1. AlAu2Ba6 (Fmmm), (100) facet, 11.4 Å film: vdW-DF2 density of states within about 0.2 eV of the Fermi energy 1.040 states/eV per atom
2. TlInTiF6 (Cm), (010) surface, 9.1 Å film: HSE06 E_vac − E_VBM 7.27 eV
3. CoRh3 (P63/mmc), neutral Rh-on-Co antisite defect (Rh_{Co}), 24-atom cell, Co-rich: PBEsol E_form -0.01 eV
4. Nb5TiGe3 (R3): LDA density of states within about 0.4 eV of the Fermi energy 0.606 states/eV per atom
5. Hf4ScN5 (C2/m), O substitutional on N (O_{N}) (site 1 of 3), 1 in 15: BEEF-vdW density of states within about 0.4 eV of the Fermi energy 0.297 states/eV per atom
6. Hg2Cd4S5Te (C222), neutral Te-on-S antisite defect (Te_{S}) (site 1 of 3), 24-atom cell, from the pure elements: r2SCAN E_form 0.56 eV
7. Fe4NbTi (F-43m), Cu substitutional on Fe (Cu_{Fe}), 1 in 16: LDA density of states within about 0.4 eV of the Fermi energy 1.387 states/eV per atom, spin polarisation of the electronic states near the Fermi level -6.89 %
8. Pt4CuSn (C2/m), (100) surface, 8.8 Å film: HSE06 vacuum work function 5.08 eV